First-principles data

## AlPtCa (space group P4/nmm, No. 129)
DFT (LDA) results
density of states within about 0.2 eV of the Fermi energy: 0.517 states/eV per atom

## Nb$_2$Hf (space group Cmmm, No. 65), at the lattice parameters of TaNb$_2$
DFT (r2SCAN) results
density of states within about 0.2 eV of the Fermi energy: 1.292 states/eV per atom

## ordered Cd$_{1.5}$Zn$_{0.5}$Au (space group P4/mmm, No. 123)
DFT (PBEsol) results
density of states within about 0.2 eV of the Fermi energy: 0.279 states/eV per atom
elastic tensor component C$_{11}$: 90.31 GPa
elastic tensor component C$_{12}$: 98.44 GPa
elastic tensor component C$_{13}$: 93.17 GPa
elastic tensor component C$_{33}$: 150.1 GPa
elastic tensor component C$_{44}$: 37.62 GPa

## Sc$_2$CaTe$_3$ (space group P$\bar{3}$m1, No. 164)
DFT (r2SCAN) results
density of states within about 0.2 eV of the Fermi energy: 0.455 states/eV per atom
direction-averaged ω$_p$: 2.924 eV
ħω_p,ab: 3.472 eV
c-axis Drude plasma frequency: 1.241 eV
direction-averaged resistivity scaling figure of merit (ρ$_{0λ}$): 27.90 10⁻¹⁶ Ω m²
product of resistivity and electron mean free path in the ab plane: 19.78 10⁻¹⁶ Ω m²

## Re3N (space group P-6m2)
DFT (r2SCAN) results
density of states within about 0.2 eV of the Fermi energy: 0.433 states/eV per atom
average v$_F$: 6.095 10⁵ m/s

## LaIrCu (space group P-6m2)
GAM results
remark: doubtful: it relaxed to a cell whose proportions differ from the given one's by over 8%
density of states within about 0.2 eV of the Fermi energy: 0.565 states/eV per atom
average v$_F$: 3.598 10⁵ m/s
arithmetic mean of the Voigt and Reuss shear moduli: 25.54 GPa
Young's modulus (Voigt–Reuss–Hill average): 68.95 GPa
elastic tensor component C$_{11}$: 135.3 GPa
elastic tensor component C$_{12}$: 86.38 GPa

## AuTa (space group P4/nmm, No. 129)
AM05 results
remark: doubtful
density of states within about 0.2 eV of the Fermi energy: 0.779 states/eV per atom

## tau-manganese aluminum (space group P4/mmm, No. 123), (110) in-plane biaxial strain of -2.4%, no out-of-plane cell relaxation
SCAN results
density of states within about 0.2 eV of the Fermi energy: 0.475 states/eV per atom
average v$_F$: 5.424 10⁵ m/s
spin polarization near E$_F$: -44.82 %
maximum spin magnetic moment on a single atom: 2.621 μ_B
strain energy: 11.81 meV/atom
mean biaxial stress (tension positive): -7.091 GPa
observed: unstrained MnAl (τ, P4/mmm): ordered moment 1.94 μB (for Mn)